{"compound": "TlMnAsI6", "space_group": "P312", "system": "(11-20) surface, 7.3 Å film", "method": "GAM", "net spin moment [μ_B/atom]": 0.56}
{"compound": "AgAlSnSe₄", "space_group": "Imma", "system": "neutral V_Sn defect, relative to the pure elements, supercell of 28 atoms", "method": "DFT (PBEsol)", "remark": "doubtful", "formation energy [eV]": 3.67}